DFT (PBE) run on hexagonal Li₃P (P6₃/mmc) finished: a = 4.246 Å, unit-cell edge length c = 7.583 Å, theoretical density = 1.453 g/cm3, nearest-neighbor distance averaged over all atoms = 2.485 Å, shortest interatomic contact = 2.451 Å; vs expt.: a = 4.273 Å (Na3As type), density 1.43 g/cm³ (Na3As type, 298 K)
DFT (PBEsol) run on 4H hexagonal Ag finished: DOS within ~0.4 eV of EF = 0.264 states/eV per atom, maximum zone-centre vibrational frequency of the computational cell = 194.2 cm-1
DFT (PBEsol) run on rock-salt MnO (Fm3̄m), (001) slab, d_slab = 8.7 Å (remark: not the ground state) finished: nearest-neighbor distance averaged over all atoms = 2.171 Å, film thickness t from the outermost nuclear positions = 6.725 Å, shortest interatomic contact = 2.171 Å
DFT (PBE) run on B11 TiCu, (100) slab, d_slab = 6.2 Å finished: DOS at the Fermi level = 1.043 states/eV per atom